An O atom (neighbours Ga at 1.83 Å (which has 4 O), In at 2.07 Å (5 O), In at 2.27 Å (5 O); 2.6 Å from the defect) at interstitial H (charge -1; as H on metal; nearest metals In at 1.9 Å, In at 2.0 Å, In at 3.6 Å, In at 3.7 Å and In at 3.7 Å) in low-density amorphous InGaZnO$_4$ (5.53 g/cm³) was studied in r²SCAN (remark: such values missed their lab check; a learned potential made the glass; usually not the lowest form at this charge), where its quadrupole coupling C_Q of ¹⁷O equals 3.69 MHz and its field-gradient asymmetry η equals 0.71.
The reaction [C5H9O2]* + MoCl5 → Cl* + [C5H9O2]MoCl4 at a full inhibitor layer of pivalic acid (bound by tBuCOOH + OH* → C5H9O2* + H2O; 2.8 per nm²) on amorphous SiO2 with 4.1 OH per nm² (1.45 nm² cell, gas at 10 Pa) was studied in transition-state theory on HSE06-D3(BJ)//r2SCAN+rVV10 (remark: not checked against measurements; an unconfirmed saddle; one patch of a glass that a learned potential made; the slab has a lower form; with estimated vibrations), where its log10 of the net rate per site in s⁻¹, ignoring competing reactions (250 °C) equals -2.3, its log10 of the net rate per site in s⁻¹, ignoring competing reactions (400 °C) equals -1.9 and its log10 of the net rate per site in s⁻¹, ignoring competing reactions (550 °C) equals -1.6.
the (031) twin boundary in monoclinic HfO2 was studied in r²SCAN (remark: not checked against measurements), where its grain boundary energy equals 1.643 J/m² and its excess volume per area equals 0.30 Å.
Within optB88-vdW//r2SCAN+rVV10, the reaction [C7H5O]* + Ru(tmm)(CO)3 → [C7H5O]Ru(tmm)(CO)2* + CO (Ru(tmm)(CO)3 = tricarbonyl(trimethylenemethane)ruthenium) at a full inhibitor layer of benzaldehyde (bound by benzaldehyde → C7H5O* + ½ H2; 2.5 per nm²) on clean (0001) facet of Ru (1.57 nm² cell) (remark: not checked against measurements) is found to have a reaction energy (from the separated reactants to the adsorbed products) of 0.35 eV and a reaction energy (from the separated reactants to the separated products) of 0.60 eV.